Computed values

Within RPBE + transition-state theory with a kT/h prefactor, O vacancy in the vicinity of the a-InGaZn4O7/a-HfO2 interface (0.2 Å into the amorphous HfO2 from interface 1, total charge 0, reaction: the O vacancy + H2 → 2 H on its cations) (remark: one path at one site in one model; more than one step, with one saddle converged; not checked against measurements) is found to have a base-10 logarithm of the zero-point-corrected forward rate in s⁻¹ at 125 °C of 9.5, a base-10 logarithm of the zero-point-corrected forward rate in s⁻¹ at 400 °C of 11.1, a log10 k_r (s⁻¹, ZPE-corrected, T = 125 °C) of -6.7 and a log10 k_r (s⁻¹, ZPE-corrected, T = 400 °C) of 1.6.

an O₂Si≡Si• centre near the SiO2/Si(001) interface, model 2 (0.9 Å into the amorphous SiO2 from interface 1, total charge 0, reaction: Si-H + HCl → Si-Cl + H2) was studied in HISS + transition-state theory with a kT/h prefactor (remark: one path at one site in one model; not checked against measurements), where its base-10 logarithm of the zero-point-corrected forward rate in s⁻¹ at 125 °C equals -7.7, its base-10 logarithm of the zero-point-corrected forward rate in s⁻¹ at 400 °C equals 1.0, its log10 k_r (s⁻¹, ZPE-corrected, T = 125 °C) equals -6.3 and its log10 k_r (s⁻¹, ZPE-corrected, T = 400 °C) equals 1.8.

a Si dangling bond (three O back bonds) near the interface of SiO2 with the polar faces of 4H-SiC (4.6 Å into the amorphous SiO2 from interface 1, the Si face, (0001), of 4H-SiC against SiO2, total charge 0, reaction: Si• + HCl → Si-Cl + H) was studied in r²SCAN+rVV10 + transition-state theory with a kT/h prefactor (remark: one path at one site in one model; not checked against measurements), where its base-10 logarithm of the zero-point-corrected forward rate in s⁻¹ at 125 °C equals 9.0, its base-10 logarithm of the zero-point-corrected forward rate in s⁻¹ at 400 °C equals 10.8, its log10 k_r (s⁻¹, ZPE-corrected, T = 125 °C) equals 4.8 and its log10 k_r (s⁻¹, ZPE-corrected, T = 400 °C) equals 8.3.

a dangling bond on an N atom bonded to three Ga, near the Al2O3–GaN(0001) interface (1.1 Å into the GaN from interface 2, the N face, (000-1), of GaN against Al2O3, total charge 0, reaction: among the atoms of N• + H2, a step that breaks N-H and forms N-H) was studied in r²SCAN+rVV10 + transition-state theory with a kT/h prefactor (remark: one path at one site in one model; a more direct path may be much lower; not checked against measurements), where its base-10 logarithm of the zero-point-corrected forward rate in s⁻¹ at 125 °C equals 6.1, its base-10 logarithm of the zero-point-corrected forward rate in s⁻¹ at 400 °C equals 9.1, its log10 k_r (s⁻¹, ZPE-corrected, T = 125 °C) equals 6.1 and its log10 k_r (s⁻¹, ZPE-corrected, T = 400 °C) equals 9.1.

a near-interface Si dangling bond with two Si and one Ge back-bonds at SiO2 on Si-strained Si0.75Ge0.25(110) (0.8 Å into the Si0.75Ge0.25 from interface 2, total charge 0, reaction: Si• + H2 → Si-H + H) was studied in r²SCAN+rVV10 + transition-state theory with a kT/h prefactor (remark: one path at one site in one model; the released atom ends up bonded, not free; the same calculation in HSE06 missed its lab check), where its base-10 logarithm of the zero-point-corrected forward rate in s⁻¹ at 125 °C equals 1.9, its base-10 logarithm of the zero-point-corrected forward rate in s⁻¹ at 400 °C equals 6.6, its log10 k_r (s⁻¹, ZPE-corrected, T = 125 °C) equals 10.8 and its log10 k_r (s⁻¹, ZPE-corrected, T = 400 °C) equals 11.9.

a regular O atom near the interface of amorphous Al2O3 on amorphous InGaZnO4 (6.6 Å into the amorphous InGaZnO4 from interface 2, total charge +1, reaction: O-H → H on another O, sought towards the channel's middle) was studied in HSE06 + transition-state theory with a kT/h prefactor (remark: one path at one site in one model; may include a change elsewhere in the stack; not checked against measurements), where its base-10 logarithm of the zero-point-corrected forward rate in s⁻¹ at 125 °C equals -2.7 and its base-10 logarithm of the zero-point-corrected forward rate in s⁻¹ at 400 °C equals 3.9.

an O vacancy near the interface of HfO2/SiO2 on the (001) surface of Si (4.5 Å into the amorphous HfO2 from interface 2, the first interface of SiO2 with HfO2, total charge 0, reaction: the O vacancy + H2 → 2 H on its cations) was studied in r²SCAN+rVV10 + transition-state theory with a kT/h prefactor (remark: one path at one site in one model; not checked against measurements), where its base-10 logarithm of the zero-point-corrected forward rate in s⁻¹ at 125 °C equals 10.1, its base-10 logarithm of the zero-point-corrected forward rate in s⁻¹ at 400 °C equals 11.5, its log10 k_r (s⁻¹, ZPE-corrected, T = 125 °C) equals -10.6 and its log10 k_r (s⁻¹, ZPE-corrected, T = 400 °C) equals -0.7.

Within r²SCAN + transition-state theory with a kT/h prefactor, a Si dangling bond (backed by one Ge, one O and one Si) near the interface of HfO2/SiO2 on Si0.75Ge0.25(001) strained to Si (0.6 Å into the Si0.75Ge0.25 from interface 1, the upper (001) face of Si0.75Ge0.25 against SiO2, total charge 0, reaction: Si• + HF → Si-F + H) (remark: one path at one site in one model; the released atom ends up bonded, not free; the reactants have a lower arrangement; not checked against measurements) is found to have a base-10 logarithm of the zero-point-corrected forward rate in s⁻¹ at 125 °C of 2.5 and a base-10 logarithm of the zero-point-corrected forward rate in s⁻¹ at 400 °C of 7.0.

Within HISS + transition-state theory with a kT/h prefactor, regular O site near the interface between amorphous InGaZnO4 and amorphous HfO2 on top of it (0.7 Å into the amorphous InGaZnO4 from interface 1, total charge +1, reaction: O-H → H on another O, sought towards the channel's middle) (remark: one path at one site in one model; not checked against measurements) is found to have a base-10 logarithm of the zero-point-corrected forward rate in s⁻¹ at 125 °C of 4.4, a base-10 logarithm of the zero-point-corrected forward rate in s⁻¹ at 400 °C of 8.1, a log10 k_r (s⁻¹, ZPE-corrected, T = 125 °C) of 5.0 and a log10 k_r (s⁻¹, ZPE-corrected, T = 400 °C) of 8.5.

O vacancy in the vicinity of the a-InGaZnO4/a-SiO2 interface (5.9 Å into the amorphous SiO2 from interface 2, total charge 0, reaction: Si-Si + HF → Si-F + H-Si) was studied in RPBE + transition-state theory with a kT/h prefactor (remark: one path at one site in one model; may include a change elsewhere in the stack; the reactants have a lower arrangement; not checked against measurements), where its base-10 logarithm of the zero-point-corrected forward rate in s⁻¹ at 125 °C equals -7.3 and its base-10 logarithm of the zero-point-corrected forward rate in s⁻¹ at 400 °C equals 1.2.

a regular As-As bond near the interface of Al2O3 on As-terminated GaAs(001) (1.0 Å into the GaAs from interface 1, the upper As-terminated (001) face of GaAs against Al2O3, total charge 0, reaction: As-As + H2 → As-H + H-As) was studied in HISS + transition-state theory with a kT/h prefactor (remark: one path at one site in one model; not checked against measurements), where its base-10 logarithm of the zero-point-corrected forward rate in s⁻¹ at 125 °C equals -6.5, its base-10 logarithm of the zero-point-corrected forward rate in s⁻¹ at 400 °C equals 1.7, its log10 k_r (s⁻¹, ZPE-corrected, T = 125 °C) equals -1.1 and its log10 k_r (s⁻¹, ZPE-corrected, T = 400 °C) equals 4.9.

A Si dangling bond (backed by three Si, a centre of the Pb family) near the interface of Si2N2O/Si(001) (0.8 Å into the Si from interface 1, total charge 0, reaction: Si-H → bare Si + H in a nearby bond) was studied in HSE06 + transition-state theory with a kT/h prefactor (remark: one path at one site in one model; this method missed its lab check), where its base-10 logarithm of the zero-point-corrected forward rate in s⁻¹ at 125 °C equals -20.3, its base-10 logarithm of the zero-point-corrected forward rate in s⁻¹ at 400 °C equals -6.5, its log10 k_r (s⁻¹, ZPE-corrected, T = 125 °C) equals 2.6 and its log10 k_r (s⁻¹, ZPE-corrected, T = 400 °C) equals 7.0.

an As dangling bond (backed by one As, one Ga and one In) near the interface of Al2O3 on As-terminated In0.5Ga0.5As(001) (1.4 Å into the In0.5Ga0.5As from interface 2, the lower As-terminated (001) face of In0.5Ga0.5As against Al2O3, total charge +1, reaction: As-H + H in a bond of the channel → bare As + H2) was studied in r²SCAN + transition-state theory with a kT/h prefactor (remark: one path at one site in one model; the bonds that change differ from those named; more than one step, with one saddle converged; the reactants have a lower arrangement; not checked against measurements), where its base-10 logarithm of the zero-point-corrected forward rate in s⁻¹ at 125 °C equals -5.9 and its base-10 logarithm of the zero-point-corrected forward rate in s⁻¹ at 400 °C equals 2.0.

Within HSE06 + transition-state theory with a kT/h prefactor, O vacancy in the vicinity of the a-In3GaZn2O8/a-HfO2 interface (1.4 Å into the amorphous HfO2 from interface 2, total charge +1, reaction: H in the O vacancy → the vacancy + H on a nearby anion) (remark: one path at one site in one model; not checked against measurements) is found to have a base-10 logarithm of the zero-point-corrected forward rate in s⁻¹ at 125 °C of -1.8, a base-10 logarithm of the zero-point-corrected forward rate in s⁻¹ at 400 °C of 4.5, a log10 k_r (s⁻¹, ZPE-corrected, T = 125 °C) of 2.8 and a log10 k_r (s⁻¹, ZPE-corrected, T = 400 °C) of 7.1.

A Si dangling bond (backed by three Si, a centre of the Pb family) near the interface of Si4O5N2/Si(001) (0.9 Å into the Si from interface 1, total charge 0, reaction: Si-H → bare Si + H on a nearby anion) was studied in RPBE + transition-state theory with a kT/h prefactor (remark: one path at one site in one model; the same calculation in HSE06 missed its lab check), where its base-10 logarithm of the zero-point-corrected forward rate in s⁻¹ at 125 °C equals -9.9, its base-10 logarithm of the zero-point-corrected forward rate in s⁻¹ at 400 °C equals -0.4, its log10 k_r (s⁻¹, ZPE-corrected, T = 125 °C) equals 8.7 and its log10 k_r (s⁻¹, ZPE-corrected, T = 400 °C) equals 10.6.

Within HISS + transition-state theory with a kT/h prefactor, regular O site near the interface between amorphous InGa3Zn2O8 and amorphous Al2O3 on top of it (6.3 Å into the amorphous InGa3Zn2O8 from interface 1, total charge +1, reaction: O-H → H on another O, sought towards the channel's middle) (remark: one path at one site in one model; not checked against measurements) is found to have a base-10 logarithm of the zero-point-corrected forward rate in s⁻¹ at 125 °C of 4.1, a base-10 logarithm of the zero-point-corrected forward rate in s⁻¹ at 400 °C of 7.9, a log10 k_r (s⁻¹, ZPE-corrected, T = 125 °C) of 5.4 and a log10 k_r (s⁻¹, ZPE-corrected, T = 400 °C) of 8.7.